Calculated properties

Crystal, Symmetry, Theory, Remark, Formation energy [eV atom⁻¹]
Zr2Hf3Ir, "R-3m, #166", r²SCAN, -, -0.39
YSbO3, R3m, SCAN+rVV10, -, -2.69
BeCuAgSnTe4, "I-4, #82", LDA, doubtful: it includes the strain energy of another functional's geometry, -0.09
HfZr2TiN2, "Pm, #6", PBEsol, -, -1.37
MgHg6Te7, R3m, BEEF-vdW, -, -0.16
AuNi2Zn, "I-4m2, #119", WC, -, -0.09
ScAs3Se6, R3m, LDA, -, -0.53
Ag2CuRu, "P4mm, #99", HSE06, -, 0.38
SrCaZnS3, "C2/c, #15", r²SCAN, -, -1.78
Ta3Pd, Pm-3n, HSE06, -, -0.21
Mg2HgN2, "I4/mmm, #139", RPA@r2SCAN, -, -0.33
In5AlN6, Cmmm, PET-OMat-S (machine-learned potential), -, 0.10
Sr2PtZn, "R3m, #160", MS-B86bl, -, -0.56
PtZrSe3Te, "P3m1, #156", rev-vdW-DF2, -, -0.75
KNaZrCl6, "I-4, #82", AM05, -, -1.82
Ti3N2, "R-3c, #167", PBEsol, -, -1.64
PdCuSb2, "P-3m1, #164", WC, -, -0.18
LiGeTaO5, "C2/c, #15", r²SCAN, -, -2.49
ordered Mg0.2Hg0.8O, "I-4, #82", PBEsol+D3(BJ), doubtful: it includes the strain energy of another functional's geometry, -0.69
In3BP4, "Pmm2, #25", PET-MAD-S 1.6 (machine-learned potential), -, -0.19
HgMg3S3Se, R3m, PBEsol, -, -1.07
Ca2Zn3CdGa2Al2, "C2, #5", PET-OMat-S (machine-learned potential), -, -0.29
Mg2LaS3, P-3m1, r²SCAN, -, -1.84
ordered ZnIn0.5Ga0.5, "P4/mmm, #123", r²SCAN, -, 0.14
NbW3CN3, "Pmm2, #25", HSE06, -, -0.44
NaLiAgP, "F-43m, #216", HSE06, doubtful: it includes the strain energy of another functional's geometry, -0.33
La4Ga2N, "I4/mmm, #139", r²SCAN, -, -0.80
Zr2TiS3Se3, R3, PBEsol, doubtful: it includes the strain energy of another functional's geometry, -1.42
Pb6S5Te, C2/m, PBEsol, -, -0.51
BaIn2O4, "I4_1/amd, #141", r2SCAN+D3(BJ)-ATM, -, -2.14
YScV2O8, I-4, PBEsol, -, -2.99
B5N3P2, "Imm2, #44", LDA, -, -0.74